Calculated properties

With rev-vdW-DF2//r2SCAN+rVV10, we obtain for the reaction Br* + H* → HBr(g) (recombinative desorption) at two bonded surface atoms (Ge-Br and Sn-H) on Ge(110) with H termination away from the reaction site (1.36 nm² slab cell) (remark: not checked against measurements) a reaction energy with products at infinite separation of 1.41 eV, an energy change of reaction up to the adsorbed products of 1.18 eV and a desorption energy of the volatile product of 0.23 eV.
With DFT-r2SCAN, we obtain for an O atom (bonded to 2 In and 1 Ga; 2.99 Å from the defect) at an O vacancy holding one H (charge -1; as H on metal; the missing O was bonded to 2 In and 1 Zn; nearest metals Zn at 1.8 Å, In at 2.3 Å, In at 2.3 Å, Ga at 3.2 Å and Ga at 3.7 Å) in a-InGaZnO4 at a low density of 4.75 g/cm³ (remark: not checked against measurements; a learned potential made the glass; metals trap two of the electrons, and in HSE06 such forms are almost never as stable as charge +1; without the cell's charged background, about 0.2 eV higher per unit of positive charge; with the core hole its sign may differ) an O 1s XPS binding energy shift (initial-state approximation) referenced to the mean of all O sites in the defect-free film of 0.37 eV and an O 1s binding energy shift in the initial-state approximation, relative to the same atom without the defect of -0.24 eV.
Calculations on the aqueous cleavage of the Si-Si bond of SiH-Si across the dimer of a nine-atom cage cut from Si(100) and capped with H (a cluster model of silicon) by HF (adduct-free direct pathway, 1 M etchant, 3 added explicit waters) with ωB97M-V/SMD//B3LYP-D4 (remark: this method missed its lab check) yield an electronic energy of the reactant complex relative to the isolated reactants of -22.6 kJ/mol, an Eel(INT, bond broken, new group on the center) − Eel(separated reactants) of 43.5 kJ/mol, a ΔE(TS2, H transfer) relative to separated reactants of 48.3 kJ/mol and an electronic energy ΔE of the product complex referenced to the free reactants of -86.3 kJ/mol.
Calculations on a vacancy of S next to a vacancy of S in zinc-blende ZnS (space group F-43m) (in its lowest form at each charge) with DFT-HSE06 (remark: not checked against measurements) yield a minimum principal component of the elastic dipole tensor, charge state +2, Fermi level at the valence band maximum (positive for expansion) of -1.4 eV, a P2 (principal elastic dipole components ordered P1 ≤ P2 ≤ P3, positive = expansive), q = +2, EF = E_VBM of 3.7 eV and a largest eigenvalue of the defect force-dipole tensor at charge +2, with the Fermi level at the valence band edge (positive when the defect expands the lattice) of 6.1 eV.
With CCSD(T)//ωB97X-D3(BJ), we obtain for the process SnI(g) + e⁻ → Sn(g) + I⁺(g) + 2e⁻ (remark: not checked against measurements; an atom's spin-orbit lowering may be too small) a thermodynamic threshold energy at 0 K of 12.92 eV.
Calculations on a 6-atom Ag cluster on bare Ge(100), with buckled dimers (p(2×2)) (lowest form found, unreacted with the surface) with r2SCAN+rVV10 (remark: this method missed its lab check) yield an energy per atom above the bulk-metal reference of 0.45 eV, an E_bind per atom, free-atom reference (positive = stable) of 2.72 eV, an energy required to break up into separate 4- and 2-atom clusters on the surface of 0.44 eV and an energy required to break up into separate 3- and 3-atom clusters on the surface of 0.75 eV.
With optB88-vdW//rev-vdW-DF2, we obtain for the reaction TiCpCl3* + SiI3* → TiCpCl2* + SiClI3* on Si-terminated TiSi(210) (axes b < c < a) (remark: the same calculation in rev-vdW-DF2 missed its lab check; an adsorbate has partly split; a lower path, on which other bonds change too, may exist; a much lower path may exist; further bonds break past the saddle) an activation energy Ea (reference: reactants adsorbed separately) of 1.21 eV.
Calculations on O-vacancy defect in a-In-Ga-Zn-O of metal composition In:Ga:Zn = 2:1:3 (atomic) (model 2 (162 atoms/cell), Fermi level at EC, reservoir ½O2) with DD-PBE0 (remark: a learned potential made the glass; not checked against measurements; corrected for the glass's own relaxation) yield an E_form,min + E_mig (long-range), charge +2 of 3.41 eV.
With scalar-relativistic r2SCAN, we obtain for a free pair of neutral molybdenum and iodine atoms (lowest-energy electronic solution found, interaction potential in units of the bare nucleus–nucleus Coulomb energy) (remark: not checked against measurements) a screening function φ(0.8 Å) of 0.0159, a screening function φ(0.9 Å) of 0.0114, a screening function φ(1 Å) of 0.00833, a screening function φ(1.1 Å) of 0.00613, a screening function φ(1.2 Å) of 0.00452 and a screening function φ(1.3 Å) of 0.00332.
With scalar-relativistic r2SCAN, we obtain for an isolated pair of neutral Ti and Sr atoms (lowest electronic state found, relative to the separate atoms) (remark: not checked against measurements) a pair potential V(r) at r = 0.25 Å of 8859.0 eV, a pair potential V(r) at r = 0.3 Å of 5834.2 eV, a pair potential V(r) at r = 0.35 Å of 4039.1 eV, a pair potential V(r) at r = 0.4 Å of 2768.7 eV, a pair potential V(r) at r = 0.45 Å of 1962.4 eV and a pair potential V(r) at r = 0.5 Å of 1439.6 eV.
With transition-state theory on rev-vdW-DF2//r2SCAN+rVV10, we obtain for the reaction [C5H4N]* + HfI4 → I* + [C5H4N]HfI3* at a full inhibitor layer of pyridine (bound by pyridine → C5H4N* + ½ H2; 4.7 per nm²) on clean Cu(111) (lateral cell area 1.48 nm², under 10 Pa of gas) (remark: not checked against measurements; a higher saddle may lie on the way; from a constrained structure, not a true saddle; with estimated vibrations) a lg(k/s⁻¹) for the reaction starting from the adsorbed state, 250 °C of -13.5.
With r2SCAN+rVV10, we obtain for the reaction Ru(EtCp)* + H2 → RuH(EtCp)* + H* (with that H on an atom that held the fragment) on amorphous Ta2O5 with 4.7 OH per nm², carrying the product of O-H* + Ru(EtCp)2 → O-Ru(EtCp)* + EtCpH (1.27 nm² cell) (remark: one patch of a glass that a learned potential made; the slab has a lower form) a dTS(H–O) of the bond formed in the reaction of 1.36 Å, a dTS(Ru–H) of the bond formed in the reaction of 1.77 Å, a transition-state distance of the cleaved H-H bond of 0.95 Å, a lower bound for the imaginary normal-mode frequency of the first-order saddle point of 637 cm^-1 and a zero-point vibrational energy (ZPVE) correction to the transition-state energy vs separated reactants of 0.10 eV.
Calculations on H2O adsorbed on a full inhibitor layer of HCOOH (bound by HCOOH → CHO2* + ½ H2; 7.6 per nm²) on clean Ru(0001) (lateral cell area: 1.57 nm²) with r2SCAN+rVV10 yield an adsorption-induced dipole moment per cell, positive if its positive end points away from the surface of 0.09 e Å, a ΔΦ of -0.11 eV, a zero-point energy (ZPE) contribution to the adsorption energy of 0.15 eV and a harmonic ΔS of adsorption at 250 °C and 1 bar of -169 J/(mol K).
With B2GP-PLYP-D3(BJ)//ωB97X-D3(BJ), we obtain for the gas-phase DI channel e⁻ + InBrI → 2e⁻ + InI⁺ + Br (remark: not checked against measurements) a thermodynamic threshold energy at 0 K of 10.24 eV.
Calculations on a Zn atom (neighbours O at 1.96, 2.01 and 2.03 Å; H at 1.67 Å; nearest metal Zn at 2.83 Å; 1.67 Å from the defect) at an O vacancy holding one H (charge +1; as H on metal; the missing O was bonded to 1 In and 3 Zn; nearest metals Zn at 1.9 Å, Zn at 1.9 Å, Zn at 2.5 Å, In at 2.7 Å and In at 3.3 Å) in amorphous indium zinc oxide with an atomic In:Zn ratio of 1:3 with DFT-r2SCAN (remark: not checked against measurements; a learned potential made the glass; the structure isn't a minimum in HSE06; without the cell's charged background, about 0.2 eV higher per unit of positive charge; with the core hole its sign may differ) yield a Zn 1s XPS binding energy shift (initial-state approximation) referenced to the mean of all Zn sites in the defect-free film of 0.74 eV and a Zn 1s binding energy shift in the initial-state approximation, relative to the same atom without the defect of 0.66 eV.
With scalar-relativistic LDA, we obtain for a free pair of neutral aluminum and yttrium atoms (zero of energy at infinitely separated atoms, lowest electronic state obtained) (remark: not checked against measurements) a pair potential V(r) at r = 0.2 Å of 9512.3 eV, a pair potential V(r) at r = 0.25 Å of 5880.4 eV, a pair potential V(r) at r = 0.3 Å of 3826.6 eV, a pair potential V(r) at r = 0.35 Å of 2619.8 eV, a pair potential V(r) at r = 0.4 Å of 1876.6 eV and a pair potential V(r) at r = 0.45 Å of 1387.9 eV.
With DFT-r2SCAN, we obtain for an O atom (bonded to 2 In and 1 Ga; 3.91 Å from the defect) at interstitial H (charge +1; as a hydroxyl; nearest metals Ga at 2.3 Å, Ga at 2.5 Å, Zn at 2.7 Å, Ga at 3.3 Å and In at 3.3 Å) in In-Ga-Zn oxide (amorphous, 2:1:2 metal atomic ratio) (remark: such values missed their lab check; a learned potential made the glass; includes a lasting rearrangement of the glass) a ¹⁷O quadrupole coupling constant (C_Q) of 4.22 MHz and an asymmetry ηQ of the quadrupole coupling tensor of 0.80.
With r2SCAN+rVV10, we obtain for the reaction O-H* + Ru(tmm)(CO)3 → O-Ru(CO)3(tmm·H)* (Ru(tmm)(CO)3 = tricarbonyl(trimethylenemethane)ruthenium) at a full inhibitor layer of 1,2,4-triazole (bound by triazole + OH* → C2H2N3* + H2O; 3.4 per nm²) on a-SiO2 with a surface OH coverage of 4.1 per nm² (lateral cell area: 1.45 nm²) (remark: an unconfirmed saddle; one patch of a glass that a learned potential made; the slab has a lower form) a Bader charge of the reacting O atom at the transition state of -1.52 e, a Bader charge of the reacting H atom at the transition state of 0.33 e, a Bader charge of the reacting Ru atom at the transition state of 0.93 e and a Bader charge of the reacting C atom at the transition state of -0.27 e.
With rev-vdW-DF2//r2SCAN+rVV10, we obtain for HCl on aminated monoclinic HfO2(001) bearing 3.8 nm⁻² bridging NH2 and 3.8 nm⁻² bridging OH (adsorbed as the whole molecule, 0.95 per square nanometre) (remark: not checked against measurements; the surface is metastable, as it has a lower form; at best metastable, as a reacted form is lower in r2SCAN+rVV10) an adsorption energy (negative if bound) of -0.30 eV.
Calculations on the gas-phase dissociative electron attachment e⁻ + Si(allyl)(OMe)3 → Si(OMe)3 + allyl⁻ with PBE0-D3(BJ)//ωB97X-D3(BJ) (remark: not checked against measurements) yield a thermodynamic threshold energy at 0 K of 2.85 eV.
Calculations on the F-transfer step from adsorbed CF4 to the Ir(211) surface, CF4* → CF3* + F* with optB88-vdW//rev-vdW-DF2 (remark: not checked against measurements) yield a reaction energy E_rxn, non-interacting separate adsorbates of -0.99 eV.
Calculations on interstitial H in amorphous In-Ga-Zn oxide (In:Ga:Zn = 1:3:6) (charge +1, as a hydroxyl whose O is bonded to Zn at 2.01 Å, Zn at 2.01 Å, Ga at 2.03 Å, with the next O 1.65 Å from H) with DFT-r2SCAN (remark: a learned potential made the glass; this method's wavenumbers just missed their lab check) yield a calculated harmonic O-H stretch frequency of 3087 cm^-1, a length of the O–H bond of 0.996 Å and a H Bader charge of 0.62 e.
Calculations on symmetric [1-210] tilt GB on the (10-15) plane in hcp Re with DFT-r2SCAN (remark: not checked against measurements; may depend on the cell's size) yield a W_sep (to plain, relaxed crystal faces) of 5.17 J/m^2.
With DFT-HSE06, we obtain for interstitial H in amorphous In-Ga-Zn oxide (In:Ga:Zn = 1:2:1) (mean over 7 sites with 1 Ga around the site) (remark: a learned potential made the glass; not checked against measurements; in r2SCAN it would probably ionise first at some sites) a lowest Em for one H jump from metal to metal, charge -1 of 1.21 eV.
Calculations on a Zn atom (with a share of the trapped electrons; neighbours O at 1.88 and 2.07 Å; nearest metal Zn at 2.54 Å; 4.51 Å from the defect) at interstitial H (charge -1; as a hydroxyl; nearest metals Zn at 2.4 Å, Zn at 2.4 Å, Zn at 2.6 Å, Zn at 2.6 Å and Zn at 3.3 Å) in amorphous Ga-Zn oxide (Ga:Zn = 1:5) with HSE06 on r2SCAN geometries (remark: such values missed their lab check; a learned potential made the glass; it may ionize in a larger cell; metals trap two of the electrons, and in HSE06 such forms are almost never as stable as charge +1; includes a lasting rearrangement of the glass; the sign means little, as η is near 1) yield a C_Q(⁶⁷Zn) of 40.4 MHz and an asymmetry ηQ of the quadrupole coupling tensor of 0.93.
Calculations on Hf(HN(CH3)2)(N(CH3)2)2CpN adsorbed on Hf/N-terminated HfN(100) with rev-vdW-DF2 (remark: the program warned about an electronic state) yield a smallest bond length between Hf of the adsorbate and N of the surface of 2.22 Å, a shortest Hf_ads–Hf_surf distance of 3.05 Å, a smallest bond length between N of the adsorbate and Hf of the surface of 1.99 Å, a smallest bond length between C of the adsorbate and Hf of the surface of 2.71 Å, a longest Hf-N bond length in the adsorbate of 2.51 Å and a C–N bond distance in the adsorbate of 1.47 Å.
With PBEsol + Landauer transport, we obtain for the Σ59 (7-13)[11-2] symmetric tilt grain boundary in rock-salt TiC (remark: the same calculation in r2SCAN missed its lab check on pure metals' clean boundaries) a resistance-area product of 21.4 fΩ m², a mean electron reflectivity of 87.2 % and an area-normalized Landauer conductance of 0.04070 ×10¹⁵ S/m².
Calculations on the wet-etch step in which aqueous F⁻ breaks the Ge-Si bond of the SiGe cluster model GeF3-SiH3 (extra explicit waters: 3, etchant: 1 M, mechanism: associative) with B3LYP-D4/C-PCM (remark: this method missed its lab check; ωB97M-V's barriers for Ge and SiGe are far above those from measured etch rates) yield a ΔG at 25 °C from the lower to the upper of the two points defining the ωB97M-V barrier of 177.0 kJ/mol.
Calculations on an O atom (bonded to 3 In and 1 Zn; 3.20 Å from the defect) at interstitial H (charge -1; as a hydroxyl; nearest metals In at 2.4 Å, In at 2.4 Å, In at 2.5 Å, In at 2.9 Å and Ga at 3.0 Å) in In-Ga-Zn oxide (amorphous, 4:1:1 metal atomic ratio) with DFT-r2SCAN (remark: such values missed their lab check; a learned potential made the glass; metals trap two of the electrons, and in HSE06 such forms are almost never as stable as charge +1; includes a lasting rearrangement of the glass) yield a ¹⁷O quadrupole coupling constant (C_Q) of 2.16 MHz and an asymmetry ηQ of the quadrupole coupling tensor of 0.40.
Calculations on Pt2Ga (space group Pmma, #51) (r2SCAN-relaxed structure, b < c < a) with r2SCAN + Boltzmann transport with a constant mean free path (remark: not checked against measurements) yield a transverse orbital magnetoresistance Δρ/ρ at Bλ = 100 T nm (averaged over three axes) of 2.6 %, a transverse orbital magnetoresistance Δρ/ρ at Bλ = 1000 T nm (averaged over three axes) of 74 %, a longitudinal orbital MR (three-axis average, field × mean free path = 100 T nm) of 0.81 % and a longitudinal orbital MR (three-axis average, field × mean free path = 1000 T nm) of 9.1 %.
Calculations on the gas-phase dissociative ionization e⁻ + CoOI2 → CoOI + I⁺ + 2 e⁻ with r2SCAN-D4//ωB97X-D3(BJ) (remark: not checked against measurements; includes a large, rough spin-orbit shift; a ground state's spin is unsure; an electronic state is unsure) yield a thermodynamic threshold energy at 0 K of 11.27 eV.
Calculations on substitutional nitrogen at the O site in the 180° polarization domain wall lying on (010) in Pca2_1 HfO2 (DW type: tetragonal pattern conserved with no polar-layer offset, charge: -1, defect position in nonpolar parent cell: (0.25, 0.75, 0.25), site: 3-fold O, DW area per defect: 53 Å²) with r2SCAN on r2SCAN+rVV10 geometries (remark: not checked against measurements; uncorrected for its images' field, which can attract the wall) yield an energy difference between the two domains (absolute value) of 0.001 eV.